CsNaCaI$_3$Br (space group Pnma, No. 62)
functional: r²SCAN
remark: without LO-TO splitting
highest Γ-point phonon frequency: 205 cm^-1

Bi$_2$MnTiO$_6$(10$\bar{1}$) surface (space group P2$_1$, No. 4)
functional: r²SCAN+U
IP: 4.5 eV

Ca4Ta2O9 (space group P-3c1)
functional: r²SCAN, at 300 K with vibrations
mean atomic volume at room temperature (r²SCAN, lattice vibrations included): 13.60 A^3/atom

Ti$_3$InO(111) surface (space group Pm$\bar{3}$m, No. 221)
functional: r²SCAN
surface energy per unit area: 1.4 J/m^2

pentaniobium trisilicide (Nb$_5$Si$_3$) (space group I4/mcm, No. 140), (102) face
functional: r²SCAN
work function: 4.1 eV

LiY$_3$ZnAs$_4$(0001) surface (space group R3m, No. 160)
functional: r²SCAN+rVV10
surface energy per unit area: 0.9 J/m^2

Sr2Te7O16 (space group C2), (20-1) surface
functional: r²SCAN
surface energy per unit area: 0.5 J/m^2

Rb$_2$HfO$_3$ (space group Pnma, No. 62)
functional: r²SCAN0
ΔE$_f$: -2.6 eV/atom

CuHgZnGaTe4 (space group I-4), temperature: 300
functional: Boltzmann equation in PET-MAD, on a structure that the potential relaxed and DFT didn't
coherence fraction κ$_C$/κ$_L$ at room temperature (MLIP, BTE): 2.24 %
relative contribution of four-phonon processes to the scattering of heat-carrying modes at room temperature, from the Boltzmann transport equation with a machine-learned potential: 15.3 %
phonon mean-free-path at a normalised accumulated thermal conductivity of 0.5 at room temperature (Peierls–Boltzmann equation, ML interatomic potential): 110.9 nm
lattice contribution to the a-axis thermal conductivity at room temperature (MLFF + BTE): 3.08 W m⁻¹ K⁻¹
κ$_{ph}$,b (300 K, MLIP + BTE): 3.08 W m⁻¹ K⁻¹
lattice thermal conductivity along [001] at room temperature obtained by solving the BTE with MLIP force constants: 2.77 W m⁻¹ K⁻¹

RhSn(10$\bar{1}$0) surface (space group P$\bar{6}$2m, No. 189)
functional: GGA-PBEsol
surface energy per unit area: 1.5 J/m^2

LiCu$_2$Sn (space group P6$_3$/mmc, No. 194)
functional: r²SCAN
lowest intraband plasma frequency over all polarization directions: 6.00 eV
maximum plasma frequency over all directions: 6.41 eV
plasma frequency along the a axis: 6.00 eV
Drude plasma frequency for E ∥ b: 6.00 eV
c-axis plasma energy ħω_p: 6.41 eV
√⟨v_F²⟩: 10.17 10⁵ m/s

ScAl$_{13}$N$_{14}$ (space group P3, No. 143)
functional: r²SCAN
hydrostatic piezoelectric coefficient d$_h$: 1.4 pC/N
minimum principal piezoelectric strain coefficient for a field along the polar axis: -2.6 pC/N
maximum shear piezoelectric coefficient: 7.7 pC/N
highest piezoelectric coupling k² for thickness-shear vibration: 8.2 %